DFT results

Q: What does rev-vdW-DF2 give for a chlorine-for-sulfur substitution (Cl_{S}) (site 1 of 3) in ordered ZnS₀.₅Se₀.₅ (Cm) (1 out of 9) (remark: doubtful: it includes the strain energy of another functional's geometry)?
A: The energy of substitution is 1.24 eV.